First-principles data

At the HISS level, a (10-11) slab of TiAg2 (P6/mmm) (slab thickness = 8.9 Å) shows a mean density of states in a window of roughly ±0.2 eV centred on EF of 0.595 states/eV per atom.
At the PET-MAD-S 1.6+D3(BJ) (machine-learned potential) level, Sn4PtS8Se2 (Cm) shows a bulk modulus B of 36 GPa.
At the DFT (LDA) level, the (100) surface of MnCr2TaO8 (Cmmm) (9.5 Å film) (remark: not the ground state) shows a magnetization M of 0.66 μB per atom.
At the DFT-PBEsol level, a (110) slab of ZrCuGa (F-43m) (slab thickness = 6.3 Å) shows a mean density of states in a window of roughly ±0.2 eV centred on EF of 0.851 states/eV per atom.
At the DFT-HSE06 level, LaRuSbO6 (P312) (remark: doubtful) shows a conduction-band effective mass of 1.96 m₀.
At the DFT-r2SCAN level, a neutral S monovacancy (next to 1 Sn and 2 Zr) in SnZr2MoS8 (C2/m) (24-site supercell) shows a mean density of states in a window of roughly ±0.4 eV centred on EF of 0.372 states/eV per atom.
At the DFT-r2SCAN level, a neutral Sn monovacancy (site 1 of 2) in Pb3TiSn2O9 (P3m1) (30-site supercell) shows an average outward movement of the atoms coordinating the defect site of 0.121 Å and a max. displacement of host atoms of 0.710 Å.
According to DFT-r2SCAN, SrZn2InGa (I4mm) has a mean density of states in a window of roughly ±0.4 eV centred on EF of 0.341 states/eV per atom.